Calculated properties

Cu₂HgGeS₄(110) (I-42m)/ScTaO₄(110) (P2/c)
functional: r2SCAN+rVV10
W_sep: 0.609 J/m^2
shortest interatomic distance across the interface: 1.94 Å
interfacial dipole shift: 0.621 eV

Pb₂ZrTiO₆(100) (I4mm) [perovskite (110)] grown on LaScO₃(100) (Pnma)
functional: r2SCAN+rVV10 with HSE06 band edges
valence band offset of Pb₂ZrTiO₆ with respect to LaScO₃: 0.668 eV

MoTeSe on HfNCl
functional: r2SCAN+rVV10
binding energy between the layers: 14.5 meV/Å²
d_int: 3.46 Å
dipole-induced potential step at the interface: 0.106 eV

half-Heusler niobium iron antimonide
functional: r²SCAN
calculated density: 8.64 g/cm3
energy above the lowest-energy combination of other phases: -19 meV/atom
E_coh: 4.80 eV/atom

BaSe₃(001) (P-42₁m)/BiVO₄(010) (C2/c)
functional: r2SCAN+rVV10
W_sep: 0.466 J/m^2
shortest interatomic distance across the interface: 2.71 Å
interfacial dipole shift: 0.182 eV

SiSe₂(110) (Ibam)/BaSiO₃(001) (P2₁2₁2₁)
functional: r2SCAN+rVV10
W_sep: 0.280 J/m^2
shortest interatomic distance across the interface: 2.76 Å
interfacial dipole shift: 0.367 eV

Fm-3m TiC(100) on Pbcn Rh2S3(100)
functional: r2SCAN+rVV10
shortest interatomic distance across the interface: 1.78 Å
interfacial dipole shift: -0.340 eV

HfN(100) (Fm-3m)/YVO₄(110) (I4₁/amd)
functional: r2SCAN+rVV10
shortest interatomic distance across the interface: 2.05 Å
interfacial dipole shift: -2.48 eV

BaSnO₃/LaSc₀.₂₅Y₀.₇₅O₃ on LaSc₀.₂₅Y₀.₇₅O₃(001)
functional: a dielectric-dependent hybrid with spin–orbit coupling
remark: this method failed a lab check: barrier for electrons
conduction band offset of LaSc₀.₂₅Y₀.₇₅O₃ with respect to BaSnO₃: 4.26 eV

calcite-type aluminum orthoborate
functional: r²SCAN
calculated density: 3.60 g/cm3
energy above the lowest-energy combination of other phases: 2 meV/atom
E_coh: 6.62 eV/atom

InTaO₄(110) (P2/c) grown on ZnGeP₂(110) (I-42d)
functional: r2SCAN+rVV10 with HSE06 band edges
valence band offset of InTaO₄ with respect to ZnGeP₂: -2.68 eV
conduction band offset of InTaO₄ with respect to ZnGeP₂: 0.807 eV

PdCoO₂(0001) (R-3m)/SnWO₄(010) (Pnna) interface
functional: r2SCAN+rVV10 with HSE06 band edges
remark: this method failed a lab check: a barrier's change between two metals on one substrate
electron barrier height: 0.319 eV
hole barrier height: 1.46 eV